DFT results

hydroxylated α-cristobalite SiO₂(101) (4.9 OH/nm², single silanols), etch step (*O)2HfF2 + H2O(g) → (*O)HfF2(OH) + *OH (H2O breaking the Hf-O back bond; once the site has reacted with 1 HF; Hf in place of the reacting Si atom; the site also has a dative bond to *OH), 1.63 nm² cell / HSE06-D3(BJ)//r²SCAN+rVV10 (remark: not checked against measurements) / adsorption energy ΔE_ads of the unreacted species (more negative = more strongly bound) -0.90 eV / product energy minus the sum of the isolated reactant energies 0.03 eV